First-principles data

gas-phase reaction CuCp(SMe2) → CuCp + Me2S | CCSD(T)//PBE0-D3(BJ) | enthalpy of bond dissociation at 298 K 173.3 kJ mol⁻¹
bimolecular surface step on Al/Ni-terminated NiAl(110) that takes Ni(tmeda)Cl$_2$* + AlI$_3$* to Ni(tmeda)Cl* + AlClI$_3$*, tmeda: tetramethylethylenediamine | RPBE//rev-vdW-DF2 (remark: the saddle is mainly another motion than the bond's breaking; further bonds break past the saddle) | ΔE‡ from the separately adsorbed reactants 0.38 eV
a-In-Ga-Zn-O (In:Ga:Zn = 2:2:1) containing an H_i defect, structure 2, 168 atoms per cell, E$_F$ = E$_C$, μ = ½E(H$_2$) | HISS (remark: a learned potential made the glass; not checked against measurements) | formation energy E^f[X^q] of the lowest-energy site, q = +1 -1.13 eV | minimum E$_{form}$ over sites (q = -1, non-hydride structures omitted at q = -1) -0.19 eV | lowest formation energy over all sites for a hydroxyl next to two trapped electrons at charge -1 -0.49 eV
B-doped Σ13 (31$\bar{4}$0)[0001] symmetric tilt grain boundary in hcp Ru, lowest-energy interstitial site, one solute atom per 0.83 nm² | r2SCAN meta-GGA (remark: this method missed its lab check) | impurity segregation energy, bulk Ru interstitial site as zero (negative = exothermic segregation) -1.81 eV
amorphous In-Ga-Zn-O (In:Ga:Zn = 5:1:3), O atom (bonded to 2 In and 2 Zn; 3.11 Å from the defect) at an O vacancy holding two H (charge 0; as two H on metals; the missing O was bonded to 3 In and 1 Zn; nearest metals In at 2.0 Å, In at 2.5 Å, Zn at 2.5 Å, In at 2.7 Å and In at 2.8 Å) | r2SCAN meta-GGA (remark: not checked against measurements; a learned potential made the glass; includes a lasting rearrangement of the glass; with the core hole its sign may differ) | initial-state ΔBE(O 1s) vs. the O mean in the defect-free film 0.16 eV | initial-state O 1s core-level shift (CLS) from the same atom's binding energy in the pristine structure 0.09 eV
isolated neutral Tc–Sb atom pair, lowest-energy electronic solution found, vs. two non-interacting atoms | scalar-relativistic LDA (remark: not checked against measurements) | pair interaction energy at an interatomic distance of 0.8 Å 606.1 eV | pair interaction energy at an interatomic distance of 0.9 Å 378.4 eV | pair interaction energy at an interatomic distance of 1 Å 244.9 eV | pair interaction energy at an interatomic distance of 1.1 Å 160.2 eV | pair interaction energy at an interatomic distance of 1.2 Å 104.6 eV | pair interaction energy at an interatomic distance of 1.3 Å 67.87 eV
reaction AlCpI2* → AlI2* + (Cp)* on Al/Rh-terminated RhAl(110) | rev-vdW-DF2 (remark: this method missed its lab check; close to its periodic image, so may depend on the cell's size; the barrier may be far too high, as the path may not begin at the reactant's lowest pose; only an estimate, as no saddle converged) | intrinsic activation energy of the surface step, from the adsorbed reactant 1.23 eV | E$_{TS}$ relative to the gas-phase reactant -1.95 eV
4H-SiC, substitutional vanadium impurity at the Si site, polytype 4H, cubic (k) Si site, charge state +1, N$_{def}$ = 1E20 cm^-3, direction-averaged, carrier scattering of phonons omitted | PBEsol (partly with r2SCAN force constants) + T-matrix and Boltzmann transport (remark: the same calculation in r2SCAN missed its lab check on dopants that give free carriers; the defect's scattering is probably a little low; from a small supercell, whose images affect the defect strongly) | phonon thermal conductivity at 300 K with mean free paths limited to 20 nm by boundary scattering 25.3 W/mK | phonon thermal conductivity at 300 K with mean free paths limited to 100 nm by boundary scattering 56.3 W/mK | phonon thermal conductivity at 300 K with mean free paths limited to 1000 nm by boundary scattering 115 W/mK
melt-quenched amorphous InGaZnO$_4$ (quench rate 270 K/ps), O atom (bonded to 3 In and 1 Ga; 2.78 Å from the defect) at an O vacancy holding two H (charge 0; as two H on metals; the missing O was bonded to 2 In and 1 Ga; nearest metals Ga at 1.8 Å, In at 2.3 Å, Zn at 2.8 Å, In at 2.9 Å and Zn at 3.5 Å) | HSE06 on r2SCAN geometries (remark: such values missed their lab check; a learned potential made the glass; includes a lasting rearrangement of the glass) | oxygen-17 quadrupolar coupling C_Q 2.91 MHz
fluorine-terminated bixbyite-type In$_2$O$_3$(111) with a F surface density of 3.4 nm⁻², reaction In(NH3)2* + 3 F* → In vacancy + InF3(NH3)2(g) at a top In atom (originally bonded to 3 O and 3 F), lateral cell area of 1.78 nm² | rev-vdW-DF2//r2SCAN+rVV10 (remark: not checked against measurements; a state may be metastable) | energy change on desorption of the etch product 2.93 eV
methyl-terminated OSG (SiCOH) with Me/Si ≈ 0.33 (Si$_{30}$C$_{10}$O$_{55}$H$_{30}$ cell), reaction Si-CH3 + H2O → Si-OH + CH4 of one molecule with one Si-CH3 bond, one bond picked for low TS energy, initial length 1.83 Å, attacked Si coordination: 3 O + 1 C, leaving C coordination: 3 H + 1 Si (110°, 111°, 112° to the bond), values for the product | r2SCAN+rVV10 (remark: the glass is a bond-switching model) | distance of the molecule's oxygen atom from the attacked silicon atom 1.61 Å
Si substituting for Al at the coincidence interface of Al$_3$Sc(111) with Ta-terminated WC-type TaN(0001), solute on an Al site 1.1 Å from the interface, one per 0.87 nm², 1:4 cell match, 0° rotation, TaN strain -1.6% and -1.6% | r2SCAN meta-GGA (remark: not checked against measurements; an idealized interface, with no sites tried inside the TaN) | segregation energy from substitutional solution in the Al$_3$Sc bulk (negative when the solute is bound) -0.33 eV
H_i defect in amorphous In-Ga oxide, cation ratio In:Ga = 2:1, N = 180 atoms, sample 3 | r2SCAN meta-GGA (remark: a learned potential made the glass; not checked against measurements; the RPA puts such levels lower in energy; the trap may ionise in a larger cell) | (+1/-1) charge transition level below the conduction band minimum, between the most stable site of each charge state -0.94 eV
TiO$_2$ with an amorphous structure, reaction Ti-O + HF → Ti-F + H-O of one molecule with one Ti-O bond, for one representative 1.92 Å Ti–O bond, attacked Ti coordinated by 6 O, leaving O by 3 Ti, at 97° and 155° to the breaking bond | r2SCAN+rVV10 (remark: this method missed its lab check on reaction energies; a learned potential made the glass; the search is unsure in glasses with a metal; the molecule splits at another bond first; the attacked bond doesn't fully break) | change in Gibbs free energy on reaction at 1 bar per gaseous species and 25 °C 0.29 eV | change in Gibbs free energy on reaction at 1 bar per gaseous species and 400 °C 0.89 eV | change in Gibbs free energy on reaction at 1 bar per gaseous species and 900 °C 1.66 eV
gas-phase reaction Co(Me-amd)2 → Co(Me-amd) + Me-amd, Me-amd: N,N'-dimethylacetamidinate | ωB97M-V//PBE0-D3(BJ) (remark: not checked against measurements; a ground state's spin is unsure) | reaction enthalpy at 298 K 395.8 kJ mol⁻¹
gas-phase ion-pair formation e⁻ + Ru(dmbd)(CO)3 → Ru(CO)3⁻ + dmbd⁺ + e⁻, dmbd: 2,3-dimethylbutadiene | r2SCAN-D4//ωB97X-D3(BJ) (remark: not checked against measurements) | E$_{th}$ (thermochemical, 0 K) 9.00 eV
Si–H cleavage reaction of Si(OH)$_2$F-H with OH⁻ in water, microsolvated by 3 extra waters, 1 mol/L etchant, associative route | PBE0-D3(BJ)/SMD//B3LYP-D4 (remark: this method missed its lab check) | Δ‡G at 25 °C (greatest increase from the reactants or any preceding local minimum) 46.7 kJ mol⁻¹ | log10 k (Eyring, per bond, k in s⁻¹, 25 °C, 1 M etchant) 4.6
the gas-phase dissociative ionization e⁻ + GeCl3(acac) → GeCl3 + acac⁺ (rearranged) + 2 e⁻, acac: acetylacetonato | PBE0-D3(BJ)//ωB97X-D3(BJ) (remark: not checked against measurements) | E$_{th}$ (thermochemical, 0 K) 11.23 eV
gas-phase reaction Ir(MeCp)(C4H6) → Ir(C4H6) + MeCp, C4H6: butadiene | ωB97M(2)//PBE0-D3(BJ) (remark: not checked against measurements) | enthalpy of bond dissociation at 298 K 560.8 kJ mol⁻¹
isolated slab with 6 metal-atom layers built from bulk ferroelectric Pca21 Hf$_{0.5}$Zr$_{0.5}$O$_2$ in the (001) orientation, NH$_3$ coverage of 1 per 26 Å² on each side, polar axis along [001], Hf and Zr on alternating planes, faces identified by the as-cut polarization | r2SCAN+rVV10 (remark: not checked against measurements; the film left that phase as it relaxed, and what it became depends on the search) | cation Bader charge averaged over cation layer 1 (layer 1 at the positive polar face) 2.58 e | cation Bader charge averaged over cation layer 2 (layer 1 at the positive polar face) 2.65 e | cation Bader charge averaged over cation layer 3 (layer 1 at the positive polar face) 2.66 e | cation Bader charge averaged over cation layer 4 (layer 1 at the positive polar face) 2.66 e | cation Bader charge averaged over cation layer 5 (layer 1 at the positive polar face) 2.65 e | cation Bader charge averaged over cation layer 6 (layer 1 at the positive polar face) 2.58 e
atomic O adsorbed on α-cristobalite SiO2(101) with 4.9 single silanols per nm², coverage 0.61 per nm² | CCSD(T)-corrected RPA+rSE//r2SCAN+rVV10 (remark: not checked against measurements; at best metastable, as a reacted form is lower in r2SCAN+rVV10; a bond of the surface opens) | ΔE$_{ads}$ (negative means binding) -1.04 eV
polar orthorhombic (Pca21) HfO2 with Si on 3.12% of the cation sites and uncompensated vacancies on 3.12% of the O sites, stress-free, one quasi-random Hf31SiO62 cell, uniform polarization reversal with oxygen crossing the cation planes, through Pbcm | DFT (PBEsol) (remark: not checked against measurements) | ferroelectric switching energy barrier 161.4 meV per formula unit | reaction energy of polarization switching, E$_{final}$ − E$_{initial}$, without dopant rearrangement 11.3 meV per formula unit | spontaneous polarisation along c, taken as half the switched charge 71.8 μC/cm2
solid Ru(C12H21O)(C5Me5) (C12H21O has SMILES C=C(C=C([O-])C(C)(C)C)C(C)(C)C), molecular solid, SG P212121, 4 f.u./primitive cell | rev-vdW-DF2 | average Ru-O bond distance 2.164 Å | average Ru-C bond distance 2.204 Å | shortest H···H contact between neighboring molecules 2.03 Å | closest intermolecular C···H contact 2.71 Å | shortest C···C contact between neighboring molecules 3.44 Å
amorphous indium gallium oxide with an atomic In:Ga ratio of 3:1, Ga atom (bonded to 5 O; to 4 O without the defect; 3.87 Å from the defect) at interstitial H (charge -1; as H on metal; nearest metals In at 1.8 Å, In at 1.9 Å, Ga at 2.8 Å, Ga at 3.0 Å and Ga at 3.7 Å) | r2SCAN meta-GGA (remark: not checked against measurements; a learned potential made the glass; usually not the lowest form at this charge; without the cell's charged background, about 0.2 eV higher per unit of positive charge; with the core hole its sign may differ) | initial-state ΔBE(Ga 1s) vs. the Ga mean in the defect-free film -0.23 eV | initial-state Ga 1s core-level shift (CLS) from the same atom's binding energy in the pristine structure -0.14 eV